First-principles data

Ni2Si (Pmmn), (010) surface, 3.8 Å film by DFT-HSE06 => calculated bandgap energy 0.00 eV [experimental value: bulk Ni2Si (Pnma): band gap 0 eV (metallic, no gap)]
YGaF<sub>6</sub> (Fm-3m), (001)-oriented surface, 4.1-Å-thick slab by DFT-HSE06 => calculated bandgap energy 6.36 eV